Simulation summary

At the ωB97M(2)//PBE0-D3(BJ) level, the gas-phase reaction RhCp(CO)(SMe2) → RhCp(SMe2) + CO (remark: not checked against measurements; a ground state's spin is unsure) shows a bond dissociation energy at 298 K (as an enthalpy) of 251.4 kJ mol⁻¹.
At the B3LYP-D4/C-PCM level, the first saddle point along the reaction coordinate for Si–C cleavage by OH⁻ in water (SiCN modeled as a Si(NH2)3-CH2SiH3 cluster) (3 further explicit waters, etchant at 1 mol/L, associative path; at this point: Si-O forms) shows a Si–C distance to the leaving group of 1.889 Å, a modulus of the imaginary frequency ωi of 145 cm^-1, a Si···O distance for the bond being formed of 2.378 Å and a forming bond–leaving group bond angle of 84 °.
According to HSE06-D3(BJ)//r2SCAN+rVV10, the reaction O-H* + SiMe3(NMe2) → O-SiMe3* + HNMe2 (first ligand exchange) on dried amorphous SiO2, with strained, exposed Si and 1.4 free OH per nm² (1.45 nm² cell) (remark: not checked against measurements; one patch of a glass that a learned potential made) has a reaction energy with both reactants and products at infinite separation of -1.11 eV, a product-complex energy relative to the separated reactants (products adsorbed, not yet desorbed) of -1.60 eV and an energy of desorption of the gaseous product of 0.49 eV.
According to PBEsol, a freestanding 0.99 nm (0001) film of Co (P63/mmc) (5 ML, T = 300 K, I ∥ [11-20], atomic-sphere projection) (remark: a lower magnetic state may have been missed) has a G_layer/G_total (ballistic, layer 1 from the top) of 22.2 %, a G_layer/G_total (ballistic, layer 2 from the top) of 15.9 %, a G_layer/G_total (ballistic, layer 3 from the top) of 23.5 %, a G_layer/G_total (ballistic, layer 4 from the top) of 15.9 % and a G_layer/G_total (ballistic, layer 5 from the top) of 22.3 %.
According to RPBE on rescaled r2SCAN geometries, a freestanding 0.99 nm (110) film of Al2 Cu1 (I4/mcm) (9 atomic planes, both surfaces truncated at the Al plane 1.35 Å above the next Al plane, ordered array of 4.9 F adatoms per nm² on the upper surface) (remark: not checked against measurements) has an energy of adsorption per fluorine atom from 1/2 F2, negative when bound, neglecting zero-point vibrations of -4.35 eV.
At the r²SCAN level, a Zn atom (neighbours O at 1.88, 1.95, 1.97 and 2.08 Å; nearest metal Zn at 2.70 Å; 4.21 Å from the defect) at interstitial H (charge 0; as H on metal; nearest metals Zn at 1.8 Å, Zn at 1.8 Å, Zn at 2.6 Å, Zn at 2.7 Å and Zn at 3.1 Å) in amorphous Ga-Zn oxide (Ga:Zn = 1:5) (remark: a learned potential made the glass; the structure isn't a minimum in HSE06; the isotropic part lacks core polarization; this form is never the stable one in HSE06) shows an isotropic HFCC of ⁶⁷Zn of -8.5 MHz, a zinc-67 principal hyperfine parameter A of smallest magnitude of -5.7 MHz, a ⁶⁷Zn hyperfine coupling Ayy (intermediate-magnitude principal value) of -9.5 MHz and a ⁶⁷Zn hyperfine coupling Azz (largest-magnitude principal value) of -10.3 MHz.
At the ωB97M-V//ωB97X-D3(BJ) level, the gas-phase oxidative addition RhCl(CO)2 + HI → RhHClI(CO)2 (remark: this method missed its lab check on activation energies) shows an enthalpy barrier at 298 K with respect to the free reactants on the singlet potential energy surface of -51.7 kJ mol⁻¹.
According to r²SCAN, an O atom (bonded to 3 Ga; 3.04 Å from the defect) at an O vacancy (charge +2; the missing O was bonded to 4 Ga; nearest metals Ga at 1.9 Å, Ga at 2.1 Å, Ga at 2.4 Å, Ga at 2.6 Å and Ga at 3.1 Å) in amorphous-phase Ga2O3 (remark: not checked against measurements; a learned potential made the glass; without the cell's charged background, about 0.2 eV higher per unit of positive charge; with the core hole its sign may differ) has an initial-state ΔBE(O 1s) vs. the O mean in the defect-free film of 0.07 eV and an initial-state ΔBE(O 1s) vs. the same atom without the defect of 0.09 eV.
According to ωB97M-V/SMD//B3LYP-D4, the NH3-aided reaction of Si(NH2)3-NHSiH3 (SiN cluster model) with liquid water to break the Si-N bond (extra explicit waters: 3, etchant: 1 M, mechanism: associative) (remark: this method missed its lab check; the change with temperature is unreliable; ωB97M-V's Si-N barriers are far below those from measured etch rates) has a ΔG‡ at 80 °C (maximum rise in G from the reactants or any prior minimum) of 82.9 kJ mol⁻¹ and a log10 of the pseudo-first-order Eyring rate constant per bond in s⁻¹ at 80 °C and 1 mol/L etchant of 0.6.
At the r2SCAN+rVV10 level, a pseudomorphic Re film on Rh(111) (θ = 2 ML) (remark: the slab's magnetism may be an artefact) shows a work function (WF) of 5.26 eV, a shortest interfacial bond length to substrate Rh of 2.69 Å, a q_Bader per atom (first layer) of 0.24 e, a magnitude of the Hirshfeld spin population N↑ − N↓ per atom in the top layer of 0.00 μB and a surface d-band center vs. EF, top layer of -0.61 eV.
At the LC-ωPBE-D3(BJ)/SMD//B3LYP-D4 with no outer waters level, the ligand substitution [Mn(H2O)6]²⁺ + C6H4N3⁻ ⇄ [Mn(C6H4N3)(H2O)5]⁺ + H2O in aqueous medium (ligand, in any protonation state: benzotriazole) (remark: the same calculation in ωB97M-V/SMD missed its lab check; the method's mean absolute error on like measurements is 8.8 log units; a structure keeps a stray imaginary mode) shows a decadic logarithm of the complexation constant at 25 °C of 6.7.
According to PBE0-D3(BJ)/SMD//B3LYP-D4, the aqueous oxidation of the Si-Si bond of SiH(OH)-SiH2 in the ring SiH(OH)(SiH2)4 (a cluster model of amorphous silicon) by H2O2 (explicit solvation by 3 extra waters, 1 molar etchant, oxidation in more than one elementary step) (remark: this method missed its lab check; the change with temperature is unreliable) has a log10 of the pseudo-first-order Eyring rate constant per bond in s⁻¹ at 80 °C and 1 mol/L etchant of 0.6.
At the r2SCAN with HSE06 band edges level, an interstitial Al atom in cubic BN (optimal growth conditions for doping, Al at -0.63 eV on a chemical-potential scale where the pure element is 0) (remark: a lower state may be missing; the guest may have taken a host atom's site; not converged with the cell's size; not checked against measurements) shows an E_f(q = -1, EF = E_VBM) of 18.06 eV.
At the r²SCAN level, an O atom (bonded to 1 In, 2 Ga and 1 Zn; 3.46 Å from the defect) at interstitial H (charge +1; as a hydroxyl; nearest metals Ga at 2.6 Å, In at 2.6 Å, Zn at 2.6 Å, Zn at 2.9 Å and Ga at 3.2 Å) in amorphous-phase InGaZnO4 (remark: such values missed their lab check; a learned potential made the glass; includes a lasting rearrangement of the glass; the sign means little, as η is near 1) shows a NQCC C_Q for ¹⁷O of -3.06 MHz and a quadrupolar asymmetry of 0.94.
According to ωB97M-V/SMD//B3LYP-D4, the aqueous cleavage of the Si-N bond of Si(NH2)3-NHSiH3 (a cluster model of silicon nitride) by water (helped by acetic acid) (3 further explicit waters, etchant at 1 mol/L, associative path) (remark: this method missed its lab check; in ωB97M-V/SMD it lies below a neighboring minimum, so is no barrier from that side) has a relative free energy of the second transition structure (H transfer) at 25 °C, with the sum of the isolated reactants set to zero of -6.5 kJ mol⁻¹.
According to r2SCAN+rVV10, a single Mo adatom on one layer of pseudomorphic Zn on Cu(111) (remark: functionals disagree on its spin; the added element's arrangement is assumed) has an adatom–Zn bond length (shortest) at the most stable site of 2.44 Å, an adsorption height at the most stable site, measured from the clean surface's topmost atom of 1.85 Å, a Bader charge at the preferred adsorption site of 0.31 e and an unsigned Hirshfeld spin moment of the adatom in its ground-state adsorption site of 3.63 μB.
At the B2GP-PLYP-D3(BJ)//ωB97X-D3(BJ) level, the gas-phase dissociative electron attachment e⁻ + Ru(EtCp)Me(CO) → RuMe(CO)⁻ + EtCp (remark: not checked against measurements; a ground state's spin is unsure) shows a thermochemical threshold at 0 K of 2.88 eV.
At the r²SCAN level, Si3Ge (space group P-4m2) in which In replaces 2.08% of the Ge atoms (2.5×10²⁰ cm⁻³) (chemically ordered alloy, periodic neutral impurities, r2SCAN lattice of the undoped host, spin-orbit coupling neglected) (remark: the same calculation in HSE06 missed its lab check) shows an optical (conductivity) effective mass of holes of 0.334 m_e and a bare free-carrier plasmon energy of 1.02 eV.
According to r2SCAN molecular dynamics, the recoil ejection of Cl from the surface of surface obtained by adding 11.9 Cl atoms per nm² to bare Ru(0001) (T = 0 K, cell area A = 0.76 nm², outward recoil ⊥ surface, outermost Cl bound to 1 surface Ru) (remark: this method missed its lab check on differences between elements' cohesive energies) has an energy threshold for recoil-induced ejection (E_thr) of 2.85 eV and a ratio of the threshold recoil energy Tth to the fixed-atom removal energy E_rem of 1.00.
According to r2SCAN on r2SCAN+rVV10 geometries, the reaction P=O + NH3 → P(NH2)-OH of one molecule with one P=O bond in phosphosilicate glass with one P to eight Si (modelled as Si32P4O74) (at one 1.46 Å bond picked as typical, with the attacked P bonded to O at 1.46, O at 1.55, O at 1.57 and O at 1.57 Å, and the double bond's O to 1 P) (remark: not checked against measurements; the glass is a bond-switching model; other bonds change too) has an encounter complex energy relative to the infinitely separated molecule and glass of -0.36 eV.
According to harmonic transition-state theory on r2SCAN+rVV10//rev-vdW-DF2, the reaction CH2NH2* → CH2NH* + H* on Si-terminated Mo3Si(110) (remark: the same calculation in rev-vdW-DF2 missed its lab check on barriers) has a lg(k_fwd/s⁻¹) at 200 °C of 0.3, a lg(k_fwd/s⁻¹) at 300 °C of 2.5, a lg(k_fwd/s⁻¹) at 400 °C of 4.0 and a log10 of the backward rate constant in site⁻¹ s⁻¹ at 300 °C and unit coverages of 5.8.
At the RPBE level, interstitial Ir in IrSi (Pnma) (remark: the same calculation in r2SCAN missed its lab check on diffusion in compounds; the perfect crystal would probably distort at 0 K; a lower path may exist; the crystal distorts easily, so it may depend on the cell) shows an Em (∥ a) of 2.01 eV and an activation energy for migration along [001] of 2.01 eV.
According to LAK on r2SCAN geometries, an O atom (bonded to 2 In and 1 Zn; to 3 In and 1 Zn without the defect; 2.57 Å from the defect) at an O vacancy holding one H (charge -1; as H on metal; the missing O was bonded to 2 In and 1 Ga; nearest metals Ga at 1.8 Å, In at 2.2 Å, In at 2.4 Å, Ga at 3.4 Å and Zn at 3.5 Å) in amorphous oxide with a metal composition of In:Ga:Zn = 3:1:2 (remark: such values missed their lab check; a learned potential made the glass; it may ionize in a larger cell; metals trap two of the electrons, and in HSE06 such forms are almost never as stable as charge +1) has a NQCC C_Q for ¹⁷O of 4.25 MHz.
At the scalar-relativistic r2SCAN level, a pair of neutral N and Kr atoms in vacuum (lowest electronic state found, positive when Kr carries the partial positive charge) shows a μ at 0.4 Å separation of -0.77 D, a μ at 0.45 Å separation of -0.58 D, a μ at 0.5 Å separation of -1.91 D, a μ at 0.6 Å separation of -3.10 D, a μ at 0.7 Å separation of -1.10 D and a μ at 0.8 Å separation of -0.40 D.
At the RPBE//rev-vdW-DF2 level, atomic N adsorbed on Ni/Si-terminated NiSi(010) (axes b < a < c) (remark: the same calculation in rev-vdW-DF2 missed its lab check) shows a formation energy (reference species: NH3(g), H2(g)) of 0.21 eV.
At the LDA on r2SCAN+rVV10 geometries level, an isolated slab with 8 metal-atom layers built from bulk P42/nmc ZrO2 in the (112) orientation (indices for (a, b, c) = (3.6, 3.6, 5.2) Å, 1 H2O(ads) per 37 Å² on each side) (remark: not checked against measurements) shows a parent bulk phase energy with the monoclinic (P21/c) bulk set to zero of 54.7 meV per cation.
According to RPBE-D3//r2SCAN+rVV10, HCl on Si(100)(2×1) with a single OH and a single H on each dimer, the OH groups aligned on one side of the row (not dissociated, surface concentration 0.85E14 cm-2) (remark: not checked against measurements) has an energy of adsorption, negative when adsorption is favorable of -0.44 eV.
According to scalar-relativistic LDA, a pair of neutral B and Ag atoms in vacuum (head-on impact, CM-frame energies, lowest electronic state obtained) (remark: not checked against measurements) has a distance of closest approach at 1 eV of 1.441 Å, a distance of closest approach at 3 eV of 1.365 Å, a distance of closest approach at 10 eV of 1.209 Å, a distance of closest approach at 30 eV of 1.015 Å, a distance of closest approach at 100 eV of 0.792 Å and a distance of closest approach at 300 eV of 0.595 Å.
According to ωB97M-V without VV10//ωB97X-D3(BJ), gaseous WO(NH2) (name: amidooxotungsten) (remark: not checked against measurements) has a static electronic polarizability (αxx + αyy + αzz)/3 of 8.68 Å³.
At the r2SCAN + SOC + Boltzmann transport with a constant relaxation time level, B2 Ni1 W2 (Immm) (r²SCAN geometry, a < b < c setting) (remark: the same calculation in r2SCAN missed its lab check on Hall coefficients for a constant mean free path) shows an ordinary Hall coefficient R0 at 295 K in a weak field parallel to a (negative for electron-like carriers) of -12.7 ×10⁻¹⁰ m³/C, an ordinary Hall coefficient R0 at 295 K in a weak field parallel to b (negative for electron-like carriers) of -10.4 ×10⁻¹⁰ m³/C, a RH (ordinary, B → 0, B ∥ c, T = 295 K, negative if electron-like) of 9.69 ×10⁻¹⁰ m³/C and a directional mean of the ordinary Hall coefficient for ωcτ ≪ 1 at 295 K (RH < 0 for electrons) of -4.46 ×10⁻¹⁰ m³/C.
According to LDA, RP-structured Sr2ZrO4 ((001) film at -2% biaxial strain, space group Pbca, the ideal Ruddlesden-Popper cell's axes a ≤ b, single domain at 0 K and fixed strain) (remark: not checked against measurements) has a lowest principal value of the static dielectric constant κ of 14.2, a principal static dielectric constant ε2 (ε1 ≤ ε2 ≤ ε3) of 22.5 and a largest principal static dielectric constant of 31.0.
At the r²SCAN level, aluminum at the Σ5 (210)[001] symmetric tilt grain boundary in fcc rhodium (A = 0.81 nm² per solute) (remark: this method missed its lab check) shows an impurity segregation energy from substitutional solution in bulk rhodium, energetically most favourable site (negative if bound) of -0.28 eV.